Computed values

- Li7TaO6 [R3], +2.4% uniaxial strain along [0001]: r²SCAN+D3(BJ)-ATM ε_∞ (isotropic average) 3.236, mean long-wavelength refractive index 1.799, optical birefringence (extraordinary minus ordinary) 0.058
- Ti2Ge [I4/mmm]: PBEsol+DMFT largest long-lived d-shell local moment in the paramagnetic state 0.093 μB, maximum instantaneous local moment of a d shell 1.647 μB, quasiparticle mass enhancement factor m*/m_b 1.182
- GaAl2P3 [I-4m2], at 0.5 GPa: r²SCAN cell length a 3.859 angstrom, c-axis lattice parameter 16.35 angstrom, D_calc 2.954 g/cm3, ⟨d_NN⟩ 2.361 angstrom, shortest center-to-vertex distance in the P coordination polyhedron 2.360 angstrom, longest P bond length in the first coordination shell 2.364 angstrom
- Zr2VSi2Ge [Cmmm]: GGA-PBEsol magnetization M 0.12 μ_B/atom
- AcCuTeO6 [P312]: GGA-PBEsol E_f -1.66 eV atom⁻¹
- Zn2STe [P3m1], -1.2% biaxial strain in the (11-20) plane: HSE cell length a 4.068 angstrom, c-axis lattice parameter 19.86 angstrom, D_calc 5.027 g/cm3, ⟨d_NN⟩ 2.426 angstrom, shortest center-to-vertex distance in the S coordination polyhedron 2.322 angstrom, longest S bond length in the first coordination shell 2.455 angstrom
- Ta2Ti2VN5 [P-6m2]: GGA-PBEsol softest optical mode frequency at q = 0 (negative if unstable) 84.04 cm⁻¹, ab-plane electron-phonon resistivity at 300 K 35.53 μΩ cm, ρ_ph(300 K) along c 200.6 μΩ cm, electron-phonon coupling constant λ 0.485, mean free path of electrons at 300 K 4.186 nm
- ZrFeNiSi2 [I-4m2]: LDA near-Fermi-level density of states (DOS, window half-width ≈ 0.2 eV) 0.622 states/eV per atom
- HfTi3Si2C6 [P3m1], -1.5% biaxial strain in the (0001) plane: LDA elastic strain energy 6.100 meV/atom, average in-plane normal stress (+ tensile, − compressive) -5.322 GPa
- BaCa2Br6 [P-31m], -1.2% uniaxial strain along [0001]: GGA-PBEsol softest optical mode frequency at q = 0 (negative if unstable) 17.16 cm⁻¹
- LaMg6Al2 [P4/mmm]: PBEsol+D3(BJ) cell volume per atom 22.0 Å3/atom
- CaPdCu [Imma]: GGA-PBEsol cell volume per atom 17.3 Å3/atom
- WCu [P4/mmm]: r²SCAN ab-plane electron-phonon resistivity at 300 K 12.79 μΩ cm, ρ_ph(300 K) along c 25.84 μΩ cm, electron-phonon coupling constant λ 0.728, mean free path of electrons at 300 K 4.954 nm
- Lu2RuNi3 [R-3m], -3.6% biaxial strain in the (10-10) plane, other dimensions held: PET-OMat-S (machine-learned potential) (remark: without LO-TO splitting) top zone-centre optical mode 334 cm⁻¹
- CdO [F-43m]: r²SCAN0 calculated bandgap 1.88 eV [observed: CdO (Fm-3m): optical gap = 2.1 eV (mostly optical values, may exceed electronic gap)]
- ScHf2Pt3 [P4/mmm]: HSE calculated bandgap 0.00 eV
- Cd3Zn3S2Te4 [P3m1], +3.38% shear strain between [1-100] and [0001]: HSE softest optical mode frequency at q = 0 (negative if unstable) 21.62 cm⁻¹
- W2SeS2Te [P1]: rVV10 (remark: doubtful: it relaxed to a cell whose proportions differ from the given one's by over 8%) hole eff. mass (directional harmonic avg.) 0.928 m_e, Voigt–Reuss–Hill shear modulus 31.20 GPa, Hill Young's modulus E_H 77.62 GPa, maximum zone-centre phonon frequency ω_max of the modelled cell 377.7 cm⁻¹, energy relative to the composition-weighted average of W2S3Te and W2Se3Te in their Cm forms 4.597 meV/atom, Hill-averaged Poisson ratio 0.244
- Na2BaSrSb2 [P-4m2]: GGA-PBEsol softest optical mode frequency at q = 0 (negative if unstable) 54.15 cm⁻¹, ε_∞ (isotropic average) 6.983, mean long-wavelength refractive index 2.643
- Al3GaO4 [P1]: GW (G₀W₀@HSE06) calculated bandgap 4.47 eV
- In4NAs2P [R3m]: PET-OMAD-S (machine-learned potential) K_0 66 GPa
- In2GaAl3Sb6 [P31m]: GGA-PBEsol cell volume per atom 30.7 Å3/atom
- Zr3Pt2PdZn3 [P-62m]: r²SCAN cell length a 7.179 angstrom, c-axis lattice parameter 3.495 angstrom, D_calc 10.29 g/cm3, ⟨d_NN⟩ 2.674 angstrom
- InBiO3 [R-3]: GGA-PBEsol calculated bandgap 1.59 eV
- RbLaSeTe [R3m], on the lattice of CsLaSeTe: LDA calculated bandgap 1.60 eV
- Mg6Pd2Ga [P-3m1]: PET-MAD-S 1.6 (machine-learned potential) cell volume per atom 18.0 Å3/atom
- Li2TlPO4 [I-42m], -1% uniaxial strain along [100]: HSE softest optical mode frequency at q = 0 (negative if unstable) 27.60 cm⁻¹
- TiP2O6F2 [P-3m1], +0.75% biaxial strain in the (0001) plane: HSE06+BSE lowest direct exciton binding energy 1.393 eV, energy of the first bright exciton 3.220 eV, 589 nm refractive index with excitonic contributions included 1.857
- RuRhAu2 [F222]: r²SCAN cell volume per atom 15.4 Å3/atom
- Mg2HgZn5Se8 [P3m1]: HSE (remark: without LO-TO splitting) top zone-centre optical mode 334 cm⁻¹
- K2Li2SnTe4 [Fmm2], +3.6% biaxial strain in the (001) plane: GGA-PBEsol elastic strain energy 9.833 meV/atom, average in-plane normal stress (+ tensile, − compressive) 1.331 GPa
- Na4Cu2PSb [Amm2]: GGA-PBEsol effective mass of electrons 0.25 m_e